Computed values

bare Cu(111), reaction FC6H4NH2 → C6H5FN* + H* (by N-H scission), 0.88 nm² cell; rev-vdW-DF2//r²SCAN+rVV10 (remark: r2SCAN+rVV10 missed its lab check on barriers); activation barrier (from the adsorbed state) 1.60 eV; transition-state energy (relative to the separated reactants) 0.72 eV
amorphous TiO2 with 4.1×10¹⁴ OH/cm², reaction Mo(CO)6 → Mo(CO)5* + CO, lateral cell area: 1.46 nm²; HSE06-D3(BJ)//r²SCAN+rVV10 (remark: r2SCAN+rVV10 missed its lab check on barriers; one patch of a glass that a learned potential made); activation barrier (from the adsorbed state) 1.38 eV; transition-state energy (relative to the separated reactants) 0.46 eV
(10-10) surface of fluorinated wurtzite-type ZnO, 11.9 F atoms/nm², ligand transfer F* + GeCl4 → Cl* + GeFCl3, which hands Cl to a top Zn atom (originally bonded to 4 F and 1 O), lateral cell area of 1.34 nm²; HSE06-D3(BJ)//r²SCAN+rVV10 (remark: r2SCAN+rVV10 missed its lab check on barriers; the surface is metastable, as it has a lower form); activation barrier (from the adsorbed state) 0.57 eV; transition-state energy (relative to the separated reactants) -0.01 eV; reverse barrier (from the adsorbed products) 0.96 eV; overall barrier (largest rise from any state to a later one, desorption included) 0.57 eV
hydroxylated α-cristobalite SiO2(101) with 4.9 single silanols per nm², reaction O-Hf(NEtMe)3* + glycol → O-Hf(NEtMe)2(OCH2CH2OH)* + HNEtMe (co-reactant's ligand exchange; following O-H* + Hf(NEtMe)4 → O-Hf(NEtMe)3* + HNEtMe; the grafted Hf is bonded to one O and one OH of the surface), 1.63 nm² slab cell; r²SCAN+rVV10 (remark: this method missed its lab check on barriers); activation barrier (from the adsorbed state) 0.18 eV; transition-state energy (relative to the separated reactants) -0.88 eV; reverse barrier (from the adsorbed products) 1.00 eV; overall barrier (largest rise from any state to a later one, desorption included) 0.93 eV